First-principles data

triclinic As1 N3 O2 Si4 (P1) was studied in DFT (r2SCAN), where its ΔHf equals -1.4 eV/atom.
monoclinic Mo4 Pd3 Pt5 (C2) was studied in AM05 (remark: doubtful: it includes the strain energy of another functional's geometry), where its ΔHf equals -0.3 eV/atom.
orthorhombic Pb2 Se1 Sr1 Te2 (Immm) was studied in DFT (r2SCAN), where its ΔHf equals -1.1 eV/atom.
orthorhombic Al5 Au1 Pt1 Sr1 (Imm2) was studied in vdW-DF2 (remark: doubtful: it includes the strain energy of another functional's geometry), where its ΔHf equals -0.6 eV/atom.
Within DFT (r2SCAN), rhombohedral Au3 C6 Li2 Na1 (R32) is found to have a ΔHf of 0.2 eV/atom.
orthorhombic Bi3 La3 Sb1 Y1 (Amm2) was studied in DFT (r2SCAN), where its ΔHf equals -1.3 eV/atom.
Within AM05, tetragonal Ag2 Mg1 Se4 Si1 (I4̄2m) (remark: doubtful: it includes the strain energy of another functional's geometry) is found to have a ΔHf of -0.5 eV/atom.
orthorhombic Ge1 Nb1 Ru3 Si2 Ta2 (Amm2) was studied in LAK (remark: doubtful: it includes the strain energy of another functional's geometry), where its ΔHf equals -0.6 eV/atom.
A 2D form of monoclinic S2 Se2 Sn1 Zr1 (C2/m) (1-layer slab) was studied in rVV10, where its ΔHf equals -0.8 eV/atom.
Within DFT-PBEsol, hexagonal C1 Cr5 Ge3 (P6₃/mcm) is found to have a ΔHf of -0.1 eV/atom.
orthorhombic O4 Sc2 Sr1 (Cmcm) was studied in MACE-MPA-0 (machine-learned potential), where its ΔHf equals -3.5 eV/atom.
Within BLYP, SrBi2TiO6 (R3) (remark: doubtful: it includes the strain energy of another functional's geometry) is found to have a ΔHf of -2.2 eV/atom.
rhombohedral As1 La1 Sb1 Y1 (R3m) was studied in AM05 (remark: doubtful: it includes the strain energy of another functional's geometry), where its ΔHf equals -1.4 eV/atom.
Within r2SCAN-L, orthorhombic Co3 Cu2 Mo2 Rh1 (C222) (remark: doubtful: it includes the strain energy of another functional's geometry) is found to have a ΔHf of 0.1 eV/atom.
Within DFT (r2SCAN), U2OsAl3 (P63/mmc) (remark: doubtful) is found to have a ΔHf of -0.4 eV/atom.
Within PET-OMat-S (machine-learned potential), hexagonal Ni1 Pt1 Y1 (P6̄2m) is found to have a ΔHf of -0.8 eV/atom.
monoclinic Ag2 O2 Pd1 (C2/m) was studied in MACE-MPA-0 (machine-learned potential), where its ΔHf equals -0.3 eV/atom.
Within rMS-RPBEl, monoclinic Al2 Ga1 Mg2 (P2/m) (remark: doubtful: it includes the strain energy of another functional's geometry) is found to have a ΔHf of 0.0 eV/atom.
trigonal Ag2 La6 Zn1 (P3̄m1) was studied in PET-MAD-S 1.6 (machine-learned potential), where its ΔHf equals -0.2 eV/atom.
Within r2SCAN+D3(BJ)-ATM, tetragonal Al1 Ge2 Pt7 (I4/mmm) is found to have a ΔHf of -0.5 eV/atom.
Within DFT (r2SCAN), Pt2Ni3Cu5 (P-6m2) (remark: doubtful: it includes the strain energy of another functional's geometry) is found to have a ΔHf of 0.0 eV/atom.
Within DFT-PBEsol, monoclinic Br3 Hg1 Rb1 (C2/m) is found to have a ΔHf of -1.1 eV/atom.
Within hybrid DFT (HSE06), tetragonal Mo2 Pd1 V3 (P4/mmm) (remark: doubtful: it includes the strain energy of another functional's geometry) is found to have a ΔHf of -0.1 eV/atom.
monoclinic Mo4 Nb1 Ta2 W2 (C2/m) was studied in SCAN+rVV10 (remark: doubtful: it includes the strain energy of another functional's geometry), where its ΔHf equals -0.1 eV/atom.